DFT results

With r²SCAN on HSE06 geometries, we obtain for Ge on Si's site next to Zn on Si's site in diamond cubic Si [Fd-3m] (charge 0, spin 1, about Cs symmetry, nucleus: Si with 3 Si at 2.33 to 2.35 Å and 1 Zn at 2.44 Å, 3.92 Å from the atom with the most spin, mean of 2 alike) (remark: the ground state is unsure) a net spin on the atom (in its Voronoi cell) of 0.192 electrons. With HSE06 hybrid DFT, we obtain for a vacant C site paired with C-site P in 4H-SiC (4H polytype, charge 0, spin 1/2, on the hexagonal site of C and the quasi-cubic site of C, about Cs symmetry, nucleus: Si with 3 C at 1.90 to 1.92 Å, with the most spin, mean of 2 alike) (remark: this charge is never the stable one) a net spin on the atom (in its Voronoi cell) of 0.228 electrons, a net s spin on the atom (in its PAW sphere) of 0.030 electrons, a net p spin on the atom (in its PAW sphere) of 0.083 electrons and a net d spin on the atom (in its PAW sphere) of 0.004 electrons. With r²SCAN on HSE06 geometries, we obtain for Si-site P paired with N-site C in β-Si3N4 (charge +1, spin 1/2, on the N site with 3 Si at a mean 1.73 Å, about Cs symmetry, nucleus: Si with 3 N at 1.72 to 1.73 Å and 1 C at 1.84 Å, 1.84 Å from the atom with the most spin, mean of 2 alike) a net spin on the atom (in its Voronoi cell) of 0.006 electrons. Calculations on Hf-site Ti in monoclinic HfO2 [P21/c, No. 14] (charge -1, spin 1/2, about C1 symmetry, nucleus: Hf with 7 O at 2.04 to 2.29 Å, 3.22 Å from the atom with the most spin) with DD-PBE0 on HSE06 geometries yield a net spin on the atom (in its Voronoi cell) of 0.000 electrons. With PBEsol on HSE06 geometries, we obtain for Si-site Al paired with Si-site Al in low quartz (SiO2) (charge -1, spin 1/2, about C1 symmetry, nucleus: Si with 4 O at 1.58 to 1.62 Å, 3.47 Å from the atom with the most spin) a net spin on the atom (in its Voronoi cell) of 0.000 electrons. With PBEsol on HSE06 geometries, we obtain for Ga-site Hg in indium gallium zinc oxide (InGaZnO4) [P2/m, No. 10] (Ga and Zn ordered in rows, charge 0, spin 1/2, about Cs symmetry, nucleus: Hg with 5 O at 2.09 to 2.21 Å, part of the defect, 2.18 Å from the atom with the most spin) a net spin on the atom (in its Voronoi cell) of 0.178 electrons.